Simulation summary

[r2SCAN+rVV10] α-cristobalite SiO2(101) with 4.9 single silanols per nm², band of the Si-O stretch of OH bonded to Si (mixed with the motion of the slab's own bonds; bend of OH bonded to Si; 5 modes per cell) at the reacting site before the step O-Ru(C5H5)* + HCOOH → O-Ru(O2CH)* + CpH (earlier: RuCp2 binds at O-H and loses Cp as CpH), 1.6 nm² cell: mean bond distance of the stretching bonds = 1.630 Å, bond-parallel Cartesian force constant k_∥ between the two bonded atoms = 26.2 eV/Å², weight of the assigned motion in the band = 65 %
[rev-vdW-DF2] Si(110) slab with H atoms on the remaining surface sites, band of the Si-H stretch of SiH bonded to three Si (one mode per cell) at the reacting site before the step Cl* + H* → HCl(g) (at two top atoms that face each other across a trough (Ge-Cl and Ge-H)), cell area 1.3 nm²: mean bond distance of the stretching bonds = 1.502 Å
[rev-vdW-DF2] bare AlN(10-10) surface, band of the Al-N stretch of N bonded to Al and two C (one mode per cell) at the reacting site after the step Hf(NMe2)4 → Hf(NMe2)3* + NMe2*, cell area 0.9 nm² (remark: the product may have lower forms): mean bond distance of the stretching bonds = 1.899 Å
[DFT (PBEsol)] bare (110)-oriented Mo, band of the antisymmetric C-H stretch of CH3 bonded to C (4 modes per cell) at the reacting site after the step Ru(dmbd)(CO)3 → Ru(dmbd)(CO)2* + CO* (dmbd = 2,3-dimethylbutadiene), cell area 1.1 nm² (remark: the product may have lower forms): mean bond distance of the stretching bonds = 1.104 Å
[r2SCAN+rVV10] bare (111)-oriented Pt, band of the Mo-Cl stretch of Cl bonded to Mo (one mode per cell) at the reacting site after the step MoO2Cl2 → MoO2Cl* + Cl*, cell area 1.1 nm² (remark: the product may have lower forms): mean bond distance of the stretching bonds = 2.257 Å, bond-parallel Cartesian force constant k_∥ between the two bonded atoms = 14.4 eV/Å²
[r2SCAN+rVV10] bare W(110), band of the symmetric C-H stretch of CH3 bonded to C (2 modes per cell) at the reacting site after the step Ru(dmbd)(CO)3 → Ru(dmbd)(CO)2* + CO* (dmbd = 2,3-dimethylbutadiene), 1.1 nm² cell (remark: the product may have lower forms): mean bond distance of the stretching bonds = 1.096 Å, bond-parallel Cartesian force constant k_∥ between the two bonded atoms = 28.9 eV/Å²
[r2SCAN+rVV10] a-InGaZnO4 terminated by OH at an areal density of 6.9 nm⁻², band of the O-H stretch of weakly hydrogen-bonded OH bonded to two Zn (one mode per cell) at the reacting site before the step O-H* + O-SiH3* → (O)2SiH2* + H2 (earlier: SiH3(NiPr2) binds at O-H and loses NiPr2 as HNiPr2), cell area 1.2 nm² (remark: one small patch, and a learned potential made the glass): mean bond distance of the stretching bonds = 0.969 Å, bond-parallel Cartesian force constant k_∥ between the two bonded atoms = 46.9 eV/Å², H···O hydrogen-bond length = 2.32 Å
[DFT (PBEsol)] hydroxylated (-111)-oriented monoclinic HfO2 surface with 2.3 × 10¹⁴ terminal and 2.3 × 10¹⁴ bridging OH per cm², band of the O-H stretch of OH bonded to two Hf (2 modes per cell) at the reacting site before the step O-H* + HfCp2Cl2 → O-Hf(C5H5)2Cl* + HCl, cell area 1.3 nm² (remark: other bonds also changed, which the equation doesn't show): mean bond distance of the stretching bonds = 0.976 Å